Computed values

3C-SiC, Co substitutional on Si (Co_{Si}), 3C polytype, charge -1, spin 2, about D2d symmetry, nucleus: Si with 4 C at 1.85 to 1.90 Å, 3.07 Å from the atom with the most spin, mean of 4 alike by DD-PBE0 on HSE06 geometries (remark: the isotropic part lacks core polarization) => isotropic ²⁹Si hyperfine coupling a -5.20 MHz, axial ²⁹Si hyperfine coupling b (A∥ = a + 2b) -0.75 MHz
bare GaN(10-10) surface, surface Ga atom (bonded to 3 N, and to F of the adsorbate; 0.1 Å below the adsorbate-free surface's top heavy atom; Ga-N 1.89 to 1.94 Å, Ga-adsorbate F 1.92 Å) beside intact adsorbed SiF4, at a coverage of 1.01/nm² by r²SCAN ΔSCF on r²SCAN+rVV10 geometries (remark: its lab check passed, but had no case like this; partly dissociated, with a bond stretched by over 18%; its calibration, in a metal, may not carry over) => core-level Ga 2p3/2 binding energy (from the vacuum level of the adsorbate-free surface, calibrated to one measured line) 1122.69 eV